PbBi2O6 (P-31m) (on the lattice of CaBi2O6) was studied in DFT-PBEsol, where its elastic tensor component C33 equals 105.3 GPa, its elastic tensor component C44 equals 47.94 GPa, its ν_VRH equals 0.351, its polycrystalline P-wave velocity equals 4.318 km/s, its transverse elastic wave velocity in the polycrystal equals 2.071 km/s and its Debye temperature ΘD from the average sound velocity equals 282.7 K. CuInO3Pb2S (P4/nmm, tetragonal) was studied in MACE-MPA-0 (machine-learned potential) (remark: doubtful: it relaxed to a cell whose proportions differ from the given one's by over 8%), where its lowest optical phonon frequency at Γ (imaginary shown as negative) equals -152.7 1/cm. Within PET-OMat-S (machine-learned potential), Ir6Nb4Ta3 (R-3m, rhombohedral) is found to have a formation energy from the elements of -0.54 eV per atom. InPbS3 (C2/m, monoclinic) was studied in r2SCAN+D3(BJ), where its mass per unit volume equals 5.503 g/cm^3, its mean NN distance equals 2.546 Å, its lattice parameter a equals 12.70 Å, its b equals 3.926 Å, its c-axis length equals 10.13 Å and its lattice angle β of the conventional cell equals 92.14 °. Al2CoRu (P4/mmm, tetragonal) (on the lattice of FeCoAl2) was studied in WC, where its magnetization M equals 0.00 Bohr magnetons per atom. Within LAK, O3SnTi (R-3c, rhombohedral) is found to have an onset of the high-absorption region (α ≥ 10/μm) of 2.566 eV, a R(589 nm) of 27.92 %, an index of refraction at 589 nm of 3.238, an optical constant k at λ = 589 nm of 0.086, an index of refraction at 193 nm of 2.086 and an optical constant k at λ = 193 nm of 2.212. Within DFT-r2SCAN, Zr3AlN (Cmcm) is found to have a longest N–neighbour distance in the first coordination sphere of 2.307 Å. FeMn2Si (F-43m, cubic) was studied in DFT-PBEsol (remark: doubtful), where its computed VBM–CBM gap equals 0.00 eV.